Formula, Case, Functional, Remark, Result
"slab model of the antipolar orthorhombic Pbca Hf0.5Zr0.5O2 (100) surface (free-standing, 3 cation layers)", "indexed on a 10.0 × 5.2 × 5.1 Å cell, Hf and Zr in alternate planes, bare", r2SCAN+rVV10, not checked against measurements; it may have no barrier to the lower form; only metastable; the k-mesh can miss a band edge, "electron affinity E_ea of the termination with the higher vacuum energy, using the bulk conduction band edge 3.46 eV; bulk-referenced electron affinity (lower-vacuum-level side) 3.25 eV"
unsupported 8-cation-layer (110) slab cleaved from ferroelectric o-HfO2 (Pca21), "polar axis c, with 1 × (3 O replaced by 2 N) on each face per 36 Å² cell", r2SCAN+rVV10, not checked against measurements; the k-mesh can miss a band edge, "mean electron affinity χ of the two faces, referenced to the bulk conduction band minimum 1.10 eV"
"t-ZrO2 (110) slab in vacuum (P42/nmc, 6 cation layers)", "indexed on a 3.6 × 3.6 × 5.2 Å cell, with 4 H2O taken up on each face per 26 Å² cell", r2SCAN+rVV10, not checked against measurements; some molecules are loosely bound and turn easily; sensitive to the arrangement of H; the k-mesh can miss a band edge, "mean electron affinity χ of the two faces, referenced to the bulk conduction band minimum 2.13 eV"